Simulation summary

At the DFT-PBEsol level, RbCaCO3F in P-6m2 (remark: doubtful) shows a harmonic mean of the directional hole effective masses of 1.505 m_0.
At the hybrid DFT (HSE06) level, La3YIn4O12 in Pm shows a harmonic mean of the directional hole effective masses of 0.997 m_0 and a mixing energy relative to LaInO3 and YInO3 in the Pnma structure of 5.975 meV per atom.
At the BEEF-vdW level, In2GaAl3P6 in C222 shows a harmonic mean of the directional hole effective masses of 0.288 m_0.
According to DFT (r2SCAN), RbAg3TeSe in P3m1 has a harmonic mean of the directional hole effective masses of 0.554 m_0 and a highest Γ-point phonon frequency of the simulation cell of 246.6 cm-1.
At the TASK level, CuAu-ordered silver indium selenide shows a harmonic mean of the directional hole effective masses of 0.279 m_0.
According to MS1, YScO2H2 in P-4m2 has a harmonic mean of the directional hole effective masses of 1.703 m_0.
According to DFT (r2SCAN), RbClF in I4/mmm (remark: doubtful) has a harmonic mean of the directional hole effective masses of 3.672 m_0.
At the MS1 level, ScInAl2N4 in I-4 shows a harmonic mean of the directional hole effective masses of 1.543 m_0.
At the mTASK level, ZnTl2SiP4 in I-42m shows a harmonic mean of the directional hole effective masses of 0.196 m_0.
According to v2-sregTM, Ge4S2SeTe in P4mm has a harmonic mean of the directional hole effective masses of 0.132 m_0.
At the mBEEF level, Pb2ZnS3 in Immm (remark: doubtful) shows a harmonic mean of the directional hole effective masses of 0.301 m_0.
According to TM, AgAlGeSe2S2 in C2 (remark: doubtful) has a harmonic mean of the directional hole effective masses of 1.149 m_0.
At the DFT (r2SCAN) level, CsIBr6 in R-3m shows a harmonic mean of the directional hole effective masses of 1.567 m_0.
At the hybrid DFT (HSE06) level, CsTlHgS2 in P2/c (remark: doubtful) shows a harmonic mean of the directional hole effective masses of 0.973 m_0.
According to DFT (r2SCAN), Ag3CuCl4 in I-42m has a harmonic mean of the directional hole effective masses of 1.637 m_0.
According to vdW-DF-C09, ScAgSe2 in P-42_1m has a harmonic mean of the directional hole effective masses of 0.489 m_0.